Ti4CrC5 in R-3m, (0001)-oriented surface, outermost layer half a layer of Cr, subsurface C by r²SCAN -> E_vac − EF 4.24 eV
delafossite CuGaO2 in R-3m, C on O's site by HSE06 (remark: further charges may be stable) -> E(0/-) - E_VBM 0.99 eV, E_CBM - E(0/-) 1.46 eV, E(-/2-) - E_VBM 1.58 eV, E_CBM - E(-/2-) 0.87 eV
NiTi2O5 in Cmcm by r2SCAN+U -> E_hull 34 meV atom⁻¹, density ρ 4.29 g/cm^3
FeGaGe in Fddd, neutral missing Fe atom, iron chemical potential at its upper limit by r²SCAN -> formation energy without structural relaxation 1.24 eV, net magnetic moment change Δμ 1.4 μ_B